CrMn₂Pd (Fm3̄m, cubic) | DFT (PBEsol) (remark: doubtful) | total magnetic moment per atom: 1.18 μB/atom